DFT results

*AlBrCl → *AlBr + *Cl on the Al/Sc-terminated Al3Sc(111) facet by rev-vdW-DF2 -> breaking Al-Cl bond distance at the TS 3.09 Å, magnitude of the imaginary vibrational wavenumber at the saddle point, slab kept rigid 69 cm^-1, net charge on the adsorbate at the saddle point (Bader partitioning) -0.76 e, ΔZPE‡ (forward) -0.01 eV
the reaction Al(N(CH3)2)Cl2* → Al(N(CH3)2)Cl* + Cl* on Al-terminated Al3Ti(110) by rev-vdW-DF2 -> breaking Al-Cl bond distance at the TS 3.31 Å, magnitude of the imaginary vibrational wavenumber at the saddle point, slab kept rigid 57 cm^-1, net charge on the adsorbate at the saddle point (Bader partitioning) -1.39 e, ΔZPE‡ (forward) -0.01 eV